Computed values

Within r2SCAN+rVV10, OH-bearing a-Ta$_{2}$O$_{5}$ + 0.8 HCl(ads)/nm² in a rearranged geometry (A = 1.27 nm² per surface cell) (remark: from a provisional projection; one patch of a glass that a learned potential made; the starting surface has a lower form) is found to have a mean Cl-Ta ICOHP for added Cl bonded to 1 Ta of -3.68 eV and a ⟨ICOBI⟩(Cl–Ta), added Cl, CN_Ta = 1 of 0.60.